Computed values

We ran r2SCAN meta-GGA on Na4SeSO8 (F222) (-2.4% uniaxial strain along [100]) and found that its computed E_gap is 4.7 eV.

We ran PET-MAD-S 1.6 (machine-learned potential) on WGe2SiO8 (Immm) (+1.2% biaxial strain in the (001) plane) and found that its strain-induced change in total energy is 5.412 meV per atom and its direction-averaged in-plane stress σip (positive for tension) is 7.327 GPa.

When ordered Sn0.5Si0.5O2 (Cmmm, No. 65) (-1% biaxial strain in the (001) plane) is calculated with PW91, the strain-induced change in total energy is 2.392 meV per atom and the direction-averaged in-plane stress σip (positive for tension) is -4.025 GPa.

We ran DFT (PBE) on Ge3Si3N8 (P-6) (-0.75% biaxial strain in the (0001) plane) and found that its volume is 11 Å^3/atom.